Calculated properties

HSE06 hybrid DFT gives the vacancy-vacancy pair (V_O–V_Ti) in antiferrodistortive strontium titanium trioxide (spin-1/2 center with net charge -1 and roughly C1 symmetry, at the O position surrounded by 4 Sr and 2 Ti at 2.49 Å on average) (remark: this charge is never the stable one; some of the distortion may be the host's own) a N↑ − N↓ summed over all O atoms of 1.05 electrons, a N↑ − N↓ summed over all Sr atoms of -0.01 electrons and a N↑ − N↓ summed over all Ti atoms of -0.04 electrons.
DD-PBE0 on HSE06 geometries gives the oxygen vacancy in monoclinic zirconium(IV) oxide (P2₁/c, monoclinic) (q = +1, S = 1/2, 3-fold coordinated O site with a mean Zr–O distance of 2.09 Å, approximate C1 symmetry) a N↑ − N↓ summed over all O atoms of 0.33 electrons and a N↑ − N↓ summed over all Zr atoms of 0.67 electrons.